Calculated properties

Crystal & Symmetry & System & Theory & Remark & Result \\
\hline
C-type O3Y2 & - & cobalt on the yttrium site (Co(Y)), yttrium site having 6 oxygen neighbours, mean distance 2.28 Å, excess of spin-up over spin-down worth 3 μB at charge -1 and 2 μB at charge -2, charge -1 relaxed to a metastable form & HSE06 hybrid DFT & the host also self-traps holes; such energies were too low in their lab check & vertical emission energy if radiative (hole capture at charge -2) 3.47 eV \\
quartz (O2Si) & P3221, no. 154 & fluorine interstitial (F(i)), spin magnetic moments of 0 and 1 μB in charge states +1 and 0, respectively, metastable in charge state +1 & HSE06 hybrid DFT & the same atoms are lower as another defect; such energies were too low in their lab check & vertical emission energy if radiative (electron capture at charge +1) 1.67 eV; vertical photoionization energy (hole release from charge +1) 6.15 eV \\
HfZrO4 & Pc & Au on Hf's site, net spin 0 μB at charge +1 and 1 μB at charge 0 & HSE06 hybrid DFT & such energies were too low in their lab check & vertical emission energy if radiative (electron capture at charge +1) 2.60 eV \\
rutile SnO2 & P42/mnm & Mo on Sn's site, net spin 0 μB at charge +2 and 1 μB at charge +1 & DD-r2SCAN & such values missed their lab check & vertical emission energy if radiative (electron capture at charge +2) 1.45 eV; vertical photoionization energy (electron release from charge +1) 3.32 eV; vertical emission energy if radiative (hole capture at charge +1) 0.67 eV; vertical photoionization energy (hole release from charge +2) 2.53 eV \\
beta-Si3N4 & P63/m & vacancy of N next to interstitial H, on the N site with 3 Si neighbours at a mean 1.74 Å, net spin 1 μB at charge -1 and 0 μB at charge -2, in a metastable form at charge -2 & DD-r2SCAN & one charge is never the lowest (negative U); such values missed their lab check & vertical emission energy if radiative (electron capture at charge -1) 1.10 eV; vertical photoionization energy (electron release from charge -2) 3.39 eV; vertical emission energy if radiative (hole capture at charge -2) 3.56 eV; vertical photoionization energy (hole release from charge -1) 5.85 eV \\
diamond cubic Si & Fd-3m, no. 227 & bismuth–silicon complex (Bi(Si)–Si(i)), spin magnetic moments of 0 and 1 μB in charge states +1 and 0, respectively, metastable in charge state +1 & HISS & it has rearranged away from the named sites; such values missed their lab check & vertical emission energy if radiative (electron capture at charge +1) 0.93 eV; vertical photoionization energy (electron release from charge 0) 1.01 eV; vertical emission energy if radiative (hole capture at charge 0) 0.41 eV; vertical photoionization energy (hole release from charge +1) 0.49 eV \\
bixbyite In2O3 & Ia-3 & Rh on In's site, on the In site with 6 O neighbours at a mean 2.18 Å, net spin 2 μB at charge +2 and 1 μB at charge +1 & DD-r2SCAN & such values missed their lab check & vertical emission energy if radiative (electron capture at charge +2) 1.78 eV; vertical photoionization energy (electron release from charge +1) 3.41 eV \\
wurtzite GaN & P63mc, no. 186 & arsenic–arsenic complex (As(N)–As(N)), spin state with total moment 0 μB for defect charge +2 and 1 μB for defect charge +1 & DD-r2SCAN & such values missed their lab check & vertical emission energy if radiative (electron capture at charge +2) 1.42 eV; vertical photoionization energy (electron release from charge +1) 3.28 eV; vertical emission energy if radiative (hole capture at charge +1) 0.41 eV; vertical photoionization energy (hole release from charge +2) 2.27 eV \\
monoclinic HfO2 & P21/c, no. 14 & barium–tantalum complex (Ba(Hf)–Ta(Hf)), spin state with total moment 1 μB for defect charge +2 and 0 μB for defect charge +1 & r2SCAN meta-GGA & one charge would lose its carrier to a band; such energies were too low in their lab check & vertical emission energy if radiative (electron capture at charge +2) 3.49 eV \\
beta-Ga2O3 & C2/m & Os on Ga's site, on the Ga site with 6 O neighbours at a mean 2.00 Å, net spin 3 μB at charge +2 and 2 μB at charge +1 & HSE06 hybrid DFT & the host also self-traps holes; such energies were too low in their lab check & vertical emission energy if radiative (hole capture at charge +1) 1.02 eV; vertical photoionization energy (hole release from charge +2) 2.76 eV \\
wurtzite AlN & P63mc, no. 186 & sulfur–vacancy complex (S(N)–V(Al)), spin state with total moment 3 μB for defect charge +1 and 2 μB for defect charge 0 & HSE06 hybrid DFT & the spin is unsure; such energies were too low in their lab check & vertical emission energy if radiative (electron capture at charge +1) 3.31 eV; vertical photoionization energy (electron release from charge 0) 4.80 eV; vertical emission energy if radiative (hole capture at charge 0) 0.80 eV; vertical photoionization energy (hole release from charge +1) 2.29 eV \\
4H-CSi & - & gallium–vacancy complex (Ga(Si)–V(Si)), Si(h) and Si(k) sites, total magnetization 3 μ_B (q = -2) and 2 μ_B (q = -3) & HISS & the spin is unsure; the pair isn't bound at some charges; such values missed their lab check & vertical emission energy if radiative (electron capture at charge -2) 0.26 eV; vertical photoionization energy (electron release from charge -3) 1.07 eV; vertical emission energy if radiative (hole capture at charge -3) 2.61 eV; vertical photoionization energy (hole release from charge -2) 3.42 eV \\